Simulation summary

Calculations on the (10-10) face of rhombohedral Pb4S2SeTe (space group R-3m) (6.2 Å thick) with r2SCAN+rVV10 yield an ionization energy of 4.72 eV.

With BEEF-vdW, we obtain for the (100) surface of Mg3MnO4 (space group I4/mmm) (6.4 Å film) (remark: not the ground state) an ionization energy of 2.70 eV.